First-principles data

At the PET-OMat, on slabs that it relaxed and DFT didn't level, Cs3AuPbGe3 [Pmm2] shows a Wulff-averaged surface energy from slabs optimized solely with a machine-learned force field of 0.15 J/m², an A_hkl/A_total of the dominant {hkl} form in the Wulff construction (MLIP-only slab relaxation) of 52 %, a flatness of the Wulff polyhedron from surface slabs optimised solely by an ML potential of 1.43, a Wulff shape elongation (slabs relaxed with an MLIP only) of 1.31 and an equilibrium morphology sphericity from slabs optimized solely with a machine learning force field of 0.88.

At the PET-OMat, on slabs that it relaxed and DFT didn't level, KO₃ [I4/mcm] shows a Wulff-averaged surface energy from slabs optimized solely with a machine-learned force field of 0.16 J/m², an A_hkl/A_total of the dominant {hkl} form in the Wulff construction (MLIP-only slab relaxation) of 73 %, a flatness of the Wulff polyhedron from surface slabs optimised solely by an ML potential of 1, a Wulff shape elongation (slabs relaxed with an MLIP only) of 1.12 and an equilibrium morphology sphericity from slabs optimized solely with a machine learning force field of 0.94.